Computed values

* ordered Mg₀.₄Zn₀.₆S₀.₂Se₀.₈ (R3m), +0.8% (101̄0) biaxial strain: PET-OMat-S (machine-learned potential) lowest optical phonon frequency at Γ (imaginary shown as negative) 35.88 1/cm
* ScPb (Cmcm): LDA lowest optical phonon frequency at Γ (imaginary shown as negative) 43.00 1/cm
* stannite-type CZGeSe, -1% (001) biaxial strain: r2SCAN lowest optical phonon frequency at Γ (imaginary shown as negative) 61.87 1/cm
* AlB₄N₅ (I4̄), +4.5% (001) biaxial strain: r2SCAN lowest optical phonon frequency at Γ (imaginary shown as negative) 439.8 1/cm, isotropic average of the lattice thermal conductivity tensor at 300 K 84.67 W/mK, in-plane (⊥ c) lattice thermal conductivity at 300 K 81.99 W/mK, lattice thermal conductivity κL along c at 300 K 90.04 W/mK, lattice thermal conductivity (κxx + κyy + κzz)/3 at 300 K with one isotope per element 90.35 W/mK
* MnSiO3 (R-3), -0.8% biaxial strain in the (0001) plane: PBEsol lowest optical phonon frequency at Γ (imaginary shown as negative) 173.2 1/cm
* 2H-SiC (P63mc), +1.5% shear strain between [1-100] and [11-20]: PBEsol lowest optical phonon frequency at Γ (imaginary shown as negative) 252.1 1/cm, ⟨ε∞⟩ 7.147, mean long-wavelength refractive index 2.673; vs measured: unstrained SiC (2H, P63mc): electronic permittivity = 6.51 (in the basal plane), refractive index = 2.6686 (at 500 nm)
* Y₂Sc₃In₂N₇ (R3m), (0001) in-plane biaxial strain of -4.5%, no out-of-plane cell relaxation: HSE06 lowest optical phonon frequency at Γ (imaginary shown as negative) 74.92 1/cm
* Ca₅B₃O₉F (Cm), at a pressure of 2 GPa: r2SCAN lowest optical phonon frequency at Γ (imaginary shown as negative) 26.09 1/cm, ⟨ε∞⟩ 2.804, mean long-wavelength refractive index 1.675
* delta′-NbN (P63/mmc), -1.6% uniaxial strain along [0001]: LDA lowest optical phonon frequency at Γ (imaginary shown as negative) 181.6 1/cm
* MgTe (F-43m), +2.4% biaxial strain in the (001) plane, other dimensions held: PBEsol lowest optical phonon frequency at Γ (imaginary shown as negative) 221.2 1/cm, ⟨ε∞⟩ 5.645, mean long-wavelength refractive index 2.376, birefringence (ne − no) -0.009
* scandium pyrosilicate (P2₁/c): r2SCAN lowest optical phonon frequency at Γ (imaginary shown as negative) 97.28 1/cm, ⟨ε∞⟩ 3.368, mean long-wavelength refractive index 1.835; vs measured: Sc2Si2O7 (C2/m): refractive index = 1.803 (at 589 nm, greatest principal value)
* boron monophosphide (P6̄m2), under uniaxial strain of -1% in the [11̄00] direction: rVV10 lowest optical phonon frequency at Γ (imaginary shown as negative) 37.00 1/cm
* anticotunnite dilithium sulfide: PBEsol lowest optical phonon frequency at Γ (imaginary shown as negative) 89.69 1/cm, ⟨ε∞⟩ 4.573, mean long-wavelength refractive index 2.138
* AgCd₂InO₄ (I4̄2m): PBEsol lowest optical phonon frequency at Γ (imaginary shown as negative) 35.17 1/cm
* MgYCu₄ (F4̄3m), with the lattice vectors of MgYCo₄: HSE06 lowest optical phonon frequency at Γ (imaginary shown as negative) 120.8 1/cm
* molybdenum diarsenide (P6̄m2), with the lattice vectors of CrAs₂: PBEsol lowest optical phonon frequency at Γ (imaginary shown as negative) 185.2 1/cm